Computed values

Calculations on ScTiPd6 (P4/mmm) with r²SCAN yield a nearest neighbours (Pd–Pd) of 2.74 Å, a nearest neighbours (Ti–Pd) of 2.74 Å and a nearest neighbours (Sc–Pd) of 2.78 Å.
With r2SCAN+rVV10, we obtain for Bi2CeRb3S6 (C2/m) a nearest neighbours (Bi–S) of 2.85 Å, a nearest neighbours (Ce–S) of 2.87 Å and a nearest neighbours (Rb–S) of 3.30 Å.
Calculations on In2Nb3ScC2 (P3m1) with r²SCAN yield a nearest neighbours (Nb–C) of 2.19 Å, a nearest neighbours (Sc–C) of 2.25 Å and a nearest neighbours (Nb–In) of 3.04 Å.
Calculations on Cr2MnGeSe6 (R3) with r²SCAN yield a nearest neighbours (Cr–Se) of 2.52 Å, a nearest neighbours (Ge–Se) of 2.55 Å and a nearest neighbours (Mn–Se) of 2.58 Å.
With r²SCAN, we obtain for CuSc2Ge (P21/m) a nearest neighbours (Cu–Ge) of 2.53 Å and a nearest neighbours (Sc–Cu) of 2.74 Å.
With r²SCAN, we obtain for Au3Hf (I4/mmm) a nearest neighbours (Au–Au) of 2.90 Å and a nearest neighbours (Hf–Au) of 2.90 Å.
Calculations on Mn3NbP4O16 (P1) with r2SCAN+U yield a nearest neighbours (P–O) of 1.46 Å, a nearest neighbours (Mn–O) of 1.87 Å and a nearest neighbours (Nb–O) of 1.88 Å.
Calculations on RhCrV (P4/nmm) with r²SCAN yield a nearest neighbours (V–Rh) of 2.49 Å and a nearest neighbours (Cr–Cr) of 2.52 Å.
Calculations on VNaK2OF5 (I4mm) with r2SCAN+U yield a nearest neighbours (V–O) of 1.64 Å, a nearest neighbours (V–F) of 1.93 Å, a nearest neighbours (Na–F) of 2.21 Å and a nearest neighbours (K–F) of 2.85 Å.
Calculations on CoMgCsH6 (P312) with r²SCAN yield a nearest neighbours (Co–H) of 1.53 Å, a nearest neighbours (Mg–H) of 1.98 Å and a nearest neighbours (Cs–H) of 2.85 Å.
With r2SCAN+rVV10, we obtain for CsKCeS3 (C2/c) a nearest neighbours (Ce–S) of 2.53 Å, a nearest neighbours (K–S) of 3.04 Å and a nearest neighbours (Cs–S) of 3.70 Å.
Calculations on La4SiPBr2 (P2/m) with r2SCAN+rVV10 yield a nearest neighbours (La–P) of 2.92 Å, a nearest neighbours (La–Si) of 2.94 Å and a nearest neighbours (La–Br) of 3.23 Å.
With r²SCAN, we obtain for K2CuSe2O6 (C2/m) a nearest neighbours (Se–O) of 1.67 Å, a nearest neighbours (Cu–O) of 1.98 Å and a nearest neighbours (K–O) of 2.71 Å.
With r²SCAN, we obtain for Bi2Au3Pd4 (C2/m) a nearest neighbours (Pd–Bi) of 2.80 Å, a nearest neighbours (Au–Au) of 2.81 Å and a nearest neighbours (Pd–Au) of 2.87 Å.
With r²SCAN, we obtain for RuCoMn2 (Imm2) a nearest neighbours (Co–Ru) of 2.51 Å and a nearest neighbours (Mn–Co) of 2.52 Å.
Calculations on Ti3NbV2(PO4)6 (R3) with r2SCAN+U yield a nearest neighbours (P–O) of 1.50 Å, a nearest neighbours (Nb–O) of 1.92 Å, a nearest neighbours (Ti–O) of 1.97 Å and a nearest neighbours (V–O) of 2.17 Å.